Computed values

Ti$_{5}$Mo$_{3}$ (space group Pmm2), neutral B interstitial defect (B$_\text{i}$), molybdenum-rich, 32 atoms/cell; vdW-DF3-opt1 (remark: doubtful: it includes the strain energy of another functional's geometry); ΔE$_{f}$: -0.30 eV
Ir (space group C2/m), neutral Ir vacancy (site 2 of 2), 27-atom cell, from the pure elements; GAM (remark: doubtful: it includes the strain energy of another functional's geometry); ΔE$_{f}$: 2.39 eV
Zr$_{4}$SnPN$_{2}$ (space group P-6m2), neutral O interstitial defect (O$_\text{i}$), relative to the pure elements, supercell of 32 atoms; DFT (PBEsol); ΔE$_{f}$: -2.38 eV
Cs$_{2}$Hg$_{3}$Ge$_{2}$S$_{8}$ (space group P-1), neutral H interstitial defect (H$_\text{i}$), relative to the pure elements, supercell of 30 atoms; DFT (PBEsol); ΔE$_{f}$: 1.15 eV